First-principles data

- Cu6Cr3RhMo4O24 (space group C2/c): r2SCAN, with HSE06's ε∞ highest Γ-point phonon frequency including LO–TO splitting 762 cm-1, refractive index for light polarised along the slowest principal axis 2.79
- BaSr3Mn4O12 (space group R-3m, no. 166): r2SCAN, with HSE06's ε∞ highest Γ-point phonon frequency including LO–TO splitting 772 cm-1, refractive index for light polarised along the slowest principal axis 2.75
- CuMgTiO4 (space group Imma): r2SCAN+U, with HSE06's ε∞ highest Γ-point phonon frequency including LO–TO splitting 735 cm-1, static birefringence 11.49
- Mn2TiO6 (space group C2/m, no. 12): r2SCAN, with HSE06's ε∞ highest Γ-point phonon frequency including LO–TO splitting 821 cm-1, static birefringence 3.98
- FeAl2V3O12 (space group C2/m, no. 12): r2SCAN+U, with HSE06's ε∞ highest Γ-point phonon frequency including LO–TO splitting 1069 cm-1, static birefringence 3.40
- LuVO3 (space group Pnma, no. 62): r2SCAN+U, with HSE06's ε∞ highest Γ-point phonon frequency including LO–TO splitting 717 cm-1, refractive index for light polarised along the slowest principal axis 2.20
- CaOs2O6 (space group P-31m): r2SCAN, with HSE06's ε∞ highest Γ-point phonon frequency including LO–TO splitting 710 cm-1, static birefringence 1.12
- Be19CrO20 (space group P-4m2, no. 115): r2SCAN+U, with PBEsol+U's ε∞ highest Γ-point phonon frequency including LO–TO splitting 1099 cm-1, wavenumber span over which the real part of the dielectric function ε1 is negative, within 770 to 1250 cm⁻¹ 249 cm-1
- NiAs2O4 (space group P42/mbc, no. 135): r2SCAN+U, with HSE06's ε∞ highest Γ-point phonon frequency including LO–TO splitting 826 cm-1, static birefringence 0.75
- CrVO4 (space group C2/m): r2SCAN+U, with HSE06's ε∞ highest Γ-point phonon frequency including LO–TO splitting 971 cm-1, static birefringence 7.72
- Bi2FeGaO6 (space group Pc): r2SCAN+U, with HSE06's ε∞ highest Γ-point phonon frequency including LO–TO splitting 674 cm-1
- BiNiO3 (space group P-1): r2SCAN+U, with HSE06's ε∞ highest Γ-point phonon frequency including LO–TO splitting 589 cm-1, refractive index for light polarised along the slowest principal axis 2.65
- La2NiTiO6 (space group P21/c): r2SCAN+U, with HSE06's ε∞ highest Γ-point phonon frequency including LO–TO splitting 748 cm-1
- SrMnO3 (space group Pm-3m): r2SCAN+U, with HSE06's ε∞ highest Γ-point phonon frequency including LO–TO splitting 795 cm-1, refractive index for light polarised along the slowest principal axis 2.70
- santarosaite (copper metaborate): r2SCAN+U, with HSE06's ε∞ highest Γ-point phonon frequency including LO–TO splitting 1223 cm-1, wavenumber span over which the real part of the dielectric function ε1 is negative, within 770 to 1250 cm⁻¹ 137 cm-1
- triclinic FeVO4 (space group P-1): r2SCAN+U, with HSE06's ε∞ highest Γ-point phonon frequency including LO–TO splitting 1039 cm-1, static birefringence 0.34
- CuMo2O7 (space group C2, no. 5): r2SCAN, with HSE06's ε∞ highest Γ-point phonon frequency including LO–TO splitting 996 cm-1, refractive index for light polarised along the slowest principal axis 2.33
- Nb6V3O11 (space group P-3m1, no. 164): r2SCAN+U, with HSE06's ε∞ highest Γ-point phonon frequency including LO–TO splitting 665 cm-1
- copper chromium disulfide (space group P63mc, no. 186): r2SCAN+rVV10, with HSE06's ε∞ highest Γ-point phonon frequency including LO–TO splitting 409 cm-1
- Na5Mn2AlF12 (space group P21/c, no. 14): r2SCAN+U, with HSE06's ε∞ highest Γ-point phonon frequency including LO–TO splitting 665 cm-1, 1/ε∞ − 1/ε_0 0.404
- Gd2WO6 (space group P212121, no. 19): r2SCAN, with HSE06's ε∞ highest Γ-point phonon frequency including LO–TO splitting 839 cm-1
- MoO(OH) (space group R3m, no. 160): r2SCAN+U, with HSE06's ε∞ highest Γ-point phonon frequency including LO–TO splitting 2645 cm-1
- GdTiMoO6 (space group Pmc21, no. 26): r2SCAN+U, with PBEsol+U's ε∞ highest Γ-point phonon frequency including LO–TO splitting 870 cm-1, refractive index for light polarised along the slowest principal axis 2.80
- Ba4NiO5 (space group P4/nmm, no. 129): r2SCAN+U, with HSE06's ε∞ highest Γ-point phonon frequency including LO–TO splitting 520 cm-1, wavenumber span over which the real part of the dielectric function ε1 is negative, within 30 to 330 cm⁻¹ 151 cm-1